First-principles data

formula, space group, case, functional, plasma frequency of the Drude term [eV]
PtGaGe, "P4/nmm, No. 129", -, "r²SCAN, from the optical spectrum", 6.42
Au4Zn3Al5, "P-43m, No. 215", -, "r²SCAN, from the optical spectrum", 7.74
Sc4Se4S, "P-1, No. 2", -, "r²SCAN, from the optical spectrum", 2.78
ordered ScHf1.5Ti3.5N6, "P4/mmm, No. 123", -, "r²SCAN, from the optical spectrum", 6.38
NiAs-type VP, -, -, "r²SCAN+rVV10, from the optical spectrum", 2.59
PdSb2, Pa-3, -, "r²SCAN, from the optical spectrum", 2.92
Ca5Ga2N4, "Cmce, No. 64", -, "r²SCAN, from the optical spectrum", 2.13
LiCaCd, Pnma, -, "r²SCAN, from the optical spectrum", 4.46
KSrCu2P2, "P-3m1, No. 164", -, "r²SCAN+rVV10, from the optical spectrum", 3.70
Li3F2, "P-3m1, No. 164", "wavelength: 633, thickness: 10", "PBE, from the optical spectrum", 3.58
Na2Li3Hg3, "P63/mcm, No. 193", -, "r²SCAN, from the optical spectrum", 4.76
AuGa5, "I4/mcm, No. 140", "wavelength: 633, thickness: 10", "PBEsol, from the optical spectrum", 6.07
BaBiPo3, "P4/nmm, No. 129", -, "r²SCAN, from the optical spectrum", 5.64
Li15Cu8Si8, R-3m, -, "r²SCAN, from the optical spectrum", 5.59
CaNiZnSi, "Cmcm, No. 63", "wavelength: 633, thickness: 10", "PBEsol, from the optical spectrum", 5.36
Ti3S4, P63/m, -, "r²SCAN, from the optical spectrum", 1.84
LiPd2Al4, "R-3m, No. 166", -, "r²SCAN, from the optical spectrum", 7.75
Sc5Pt4Si6, "Immm, No. 71", -, "r²SCAN, from the optical spectrum", 2.28
LiMgHg, I4mm, -, "r²SCAN, from the optical spectrum", 7.11
TiReTc, "P-3m1, No. 164", -, "r²SCAN, from the optical spectrum", 4.98
SrHg2Al2, "I4/mmm, No. 139", -, "r²SCAN, from the optical spectrum", 5.73
Th3CdC, "Pm-3m, No. 221", -, "r²SCAN, from the optical spectrum", 4.38
ThBi4Te, P4/nmm, -, "r²SCAN, from the optical spectrum", 6.16
CaNiAs, "P63/mmc, No. 194", -, "r²SCAN, from the optical spectrum", 4.53
BaPtAs, P213, -, "r²SCAN, from the optical spectrum", 1.52
Cs4Br3F2, "P-1, No. 2", -, "r²SCAN, from the optical spectrum", 2.19
LiPdBi, "F-43m, No. 216", -, "r²SCAN, from the optical spectrum", 6.76
Ca2Ru2Si, Immm, -, "r²SCAN, from the optical spectrum", 3.29
LuSe3, Cmcm, -, "r²SCAN+rVV10, from the optical spectrum", 1.73
LiMg3Ge, "P4/nmm, No. 129", -, "r²SCAN, from the optical spectrum", 3.72
PbIn2Zr2O4, "P-3m1, No. 164", "wavelength: 633, thickness: 10", "PBEsol, from the optical spectrum", 6.02
LiMgIn4, "P4/mmm, No. 123", "wavelength: 300, thickness: 10", "PBE, from the optical spectrum", 7.53